First-principles data

ordered Hf0.5Ti0.5S2 in No. 74 by DFT (PBEsol) (remark: doubtful: the cell and its end members may not have kept one structure) -> energy of mixing from TiS2 and HfS2 in the Fd-3m structure 12.68 meV/atom